Calculated properties

| formula | system | method | remark | result |
|---|---|---|---|---|
| α-cristobalite SiO2(101) surface with 4.9 single silanol groups per nm² | C atom (in a molecule with no bond to the surface; bonded to 2 C; one of 2 alike) of intact adsorbed 3-hexyne, adsorption density 0.61 nm⁻² | HSE06 ΔSCF on r2SCAN+rVV10 geometries | not checked against measurements | core-level C 1s binding-energy shift (relative to C bonded to 2 C in gaseous hexyne) 0.13 eV |
| bare Ru(0001) slab | C atom (in C2H5; bonded to 3 H and C) of the adsorbed product of the step ZnEt2 → ZnEt* + Et*, adsorption density 0.99 nm⁻² | RPBE ΔSCF on r2SCAN+rVV10 geometries | not checked against measurements; the product may have lower forms | C 1s core-level shift vs. C bonded to 3 H and C in gaseous DEZ (adsorbate-free surface work function added) -1.00 eV |
| hydroxylated m-HfO2(-111) with terminal and bridging OH coverages of 2.3 and 2.3 nm⁻² | C atom (in C5H9O2; bonded to 2 O and C) of reacted tBuCOOH (split into C5H9O2 (on Hf) and H (on O)), adsorption density 0.76 nm⁻² | PBEsol ΔSCF on r2SCAN+rVV10 geometries | not checked against measurements; other products may be lower; less sure, as electrons probably drifted into a level that the hole pulls down | core-level C 1s binding-energy shift (relative to C bonded to 2 O and C in gaseous tBuCOOH) -1.13 eV |
| bare Mo(110) slab | C atom (bonded to H, 2 C and Ru; one of 3 alike) of intact adsorbed (2,4-dimethylpentadienyl)(ethylcyclopentadienyl)ruthenium, adsorption density 0.89 nm⁻² | RPBE ΔSCF on r2SCAN+rVV10 geometries | not checked against measurements; partly dissociated, with a bond stretched by over 18% | core-level C 1s binding-energy shift (relative to C bonded to H, 2 C and Ru in gaseous Ru(EtCp)(dmpd), 1.43, 1.43 and 2.22 Å from its heavy neighbours, after adding the adsorbate-free surface's work function) -1.05 eV |